## BZO (space group Imma, No. 74)
PBE results
energy of formation: -3.32 eV per atom
observed: BaZrO3 (Pm-3m): formation enthalpy = -3.6886 eV/atom (298 K)

## CoCuAl$_{3}$ (space group P3m1, No. 156)
PBEsol results
energy of formation: -0.40 eV per atom

## Pt3PdBi8 (space group R-3)
PBE results
energy of formation: -0.22 eV per atom

## ordered PtGe$_{0.5}$Si$_{0.5}$ (space group P2$_{1}$/m, No. 11)
PBE results
energy of formation: -0.56 eV per atom

## ordered CdTe$_{0.25}$S$_{0.75}$ (space group Pm$\bar{3}$m, No. 221)
PBEsol results
energy of formation: -0.40 eV per atom

## Ga2Al2Bi3As (space group Fmm2)
r2SCAN results
remark: doubtful: it includes the strain energy of another functional's geometry
energy of formation: -0.11 eV per atom

## hexagonal Nb₂MoCN₂ (space group P6̄m2)
rev-vdW-DF2 results
remark: doubtful: it includes the strain energy of another functional's geometry
energy of formation: -0.76 eV per atom

## MoSeTe, ultrathin sheet
MACE-MPA-0 (machine-learned potential) results
energy of formation: -0.49 eV per atom

## Al2S3 (space group R-3c)
PET-OMat-S (machine-learned potential) results
energy of formation: -1.02 eV per atom
observed: Al2S3 (P61): formation enthalpy = -172.9 kcal/mol (298 K, combustion microbomb calorimetry)

## HfTi2N2O (space group I4mm)
revPBE results
remark: doubtful: it includes the strain energy of another functional's geometry
energy of formation: -1.87 eV per atom

## Cs2SnBr2ClI3 (space group Fmm2)
PBE results
energy of formation: -1.23 eV per atom

## RuCoPd$_{2}$Si$_{8}$ (space group R$\bar{3}$m, No. 166)
r2SCAN results
energy of formation: -0.28 eV per atom

## hafnium orthosilicate (space group I4$_{1}$/amd, No. 141)
r2SCAN results
energy of formation: -3.46 eV per atom
observed: formation enthalpy = -2050.6 kJ/mol (hafnon (zircon structure), 298 K, drop solution calorimetry)

## Ba$_{2}$CoNiO$_{5}$ (space group P4/mmm, No. 123)
PBEsol results
remark: doubtful: it includes the strain energy of another functional's geometry
energy of formation: -1.75 eV per atom

## ordered TiSi$_{0.5}$Ge$_{1.5}$ (space group C2, No. 5)
r2SCAN results
remark: doubtful: it includes the strain energy of another functional's geometry
energy of formation: -0.40 eV per atom

## Ta$_{2}$NbC$_{3}$ (space group Immm, No. 71)
PBE+rVV10L results
remark: doubtful: it includes the strain energy of another functional's geometry
energy of formation: -0.65 eV per atom